Simulation summary

Compound & Symmetry & Case & Method & Remark & Mean electron effective mass [m_e] \\
\hline
SnSi5C6 & P31m & - & PBEsol & - & 0.38 \\
NiN$_6$H$_{12}$O$_4$ & C2/m, monoclinic & ε_[010] = +2.4%, uniaxial & rev-vdW-DF2 & doubtful & 5.59 \\